Task: estimate the r2SCAN + Landauer transport result for the C11b MoSi$_2$ (323) twin boundary (remark: this method missed its lab check on pure metals' clean boundaries; sensitive to the cell, as the crystal has few channels).
Answer: resistance–area product (RA) 20.3 fΩ m², mean electron reflection probability 71.4 % and Landauer conductance per unit area 0.03527 ×10¹⁵ S/m²

Task: estimate the PBEsol ΔSCF on r2SCAN+rVV10 geometries result for a surface O atom (bonded to Si; accepting an H bond from N, accepting 2 H bonds from O; 0.1 Å below the adsorbate-free surface's top heavy atom) beside reacted Ta(NtBu)(NMe2)3 (turned into C10H29N4Ta (with H2 from the slab, on O)) on SiO$_2$(101) (α-cristobalite, single SiOH: 4.9 nm⁻²) (adsorbed at a surface density of 0.61 × 10¹⁴ per cm²) (remark: its lab check passed, but had no case like this; other products may be lower).
Answer: E$_B$(O 1s) (adsorbate-free surface E$_{vac}$ = 0, calibrated to one experimental line) 535.44 eV and O 1s core-level shift with respect to the substrate line -2.50 eV

Task: estimate the r2SCAN+rVV10 on rev-vdW-DF2 geometries result for an ordered monolayer of the sulfonic acid C8H18O3S (R-SO3H → RSO3* + H*, R = octyl, H* on a surface anion) on bare α-Al$_2$O$_3$(0001) slab (areal density 3.41 nm⁻², 2-molecule supercell) (remark: not checked against measurements).
Answer: SAM formation energy per molecule vs the unfunctionalized surface and gas-phase precursor (negative if exothermic) -3.59 eV

Q: What does CCSD(T)//ωB97X-D3(BJ) give for the gas-phase dissociation AlPhCl2 → AlPhCl + Cl (remark: not checked against measurements)?
A: The BDE(0 K) is 5.14 eV.

Q: What does PBE0-D3(BJ)/SMD//B3LYP-D4 give for HF$_2$⁻-mediated Si–N bond breaking in the Si(NH$_2$)$_2$F-NH$_2$ cluster model of silicon nitride in water (with 3 extra explicit water molecules and 1 M etchant, via an associative route) (remark: this method missed its lab check)?
A: The relative Gibbs energy of the pre-reactive complex (25 °C, separated reactants as zero) is 28.0 kJ mol⁻¹, the Gibbs free energy change at 25 °C from the separated reactants to transition state 1 (Si-F bond-forming step) is 41.8 kJ mol⁻¹, the ΔG for forming the first intermediate, an adduct, from the separate reactants at 25 °C is -28.9 kJ mol⁻¹, the free energy of intermediate 2 (an adduct) with respect to the isolated reactants at 25 °C is -29.6 kJ mol⁻¹, the Gibbs energy at 25 °C of the second transition state, where the silicon–nitrogen bond breaks, referenced to infinitely separated reactants is -4.8 kJ mol⁻¹ and the product-complex free energy at 25 °C, referenced to the free reactants is -63.6 kJ mol⁻¹.

Task: estimate the rev-vdW-DF2//r2SCAN+rVV10 result for the reaction aniline → C6H6N* + H* (by C-H scission, with the H going to the surface's N) on bare TiN(100) (1.16 nm² cell) (remark: not checked against measurements).
Answer: adsorbed-product state energy with respect to the isolated reactants 0.19 eV

Q: What does optB88-vdW//rev-vdW-DF2 give for C overlayer of adatoms on Al-terminated Al$_3$Ti(110) (1.4 nm² of surface per periodic cell) (remark: not checked against measurements)?
A: The E$_f$ per adsorbate at 0.7 nm⁻² (average, referenced to CH$_4$(g) and H$_2$(g)) is 2.05 eV.

Task: estimate the ωB97X-D3(BJ) result for gaseous SbH2(SMe)⁺ (doublet, cation of: dihydrido(methanethiolato)antimony).
Answer: center-to-ligand Sb-H separation 1.690 Å, R_Sb–S 2.418 Å, ∠H–Sb–H 97 deg, smallest H–Sb–S bond angle 91 deg and largest hydrogen–antimony–sulfur bond angle 92 deg

Task: estimate the r2SCAN+rVV10 with HSE06 band edges result for interstitial Ar in 2H-MoS2 in P63/mmc (remark: a lower state may be missing).
Answer: only stable charge state 0.00 e

Q: What does ωB97M-V//r2SCAN+rVV10 give for dicobalt hexacarbonyl tert-butylacetylene adsorbed on fluorinated β-Ga2O3(010), with 2.9 terminal F and 8.7 bridging F per nm² (coverage 0.73 per nm², intact) (remark: not checked against measurements; the surface is metastable, as it has a lower form)?
A: The E$_{ads}$ (negative for stable adsorption) is -1.40 eV.

Q: What does PBE0-D3(BJ) give for the gas-phase reaction SbBr2 → SbBr + Br?
A: The Sb-Br bond distance to the departing ligand in the reactant complex is 2.490 Å, the Σ(Wiberg-Mayer bond orders) to the leaving ligand is 1.00, the relaxed bond force constant k$_{relaxed}$ for the bond that dissociates is 186 N/m, the total Bader charge of the departing ligand in the reactant complex is -0.46 e and the vertical electronic dissociation energy (unrelaxed fragments) is 284 kJ mol⁻¹.

Task: estimate the ωB97M-V//ωB97X-D3(BJ) result for the gas-phase dissociation Sn(OAc)⁺ → Sn + OAc⁺ (rearranged) (remark: not checked against measurements; an atom's spin-orbit lowering may be too small).
Answer: dissociation energy at 0 K 5.16 eV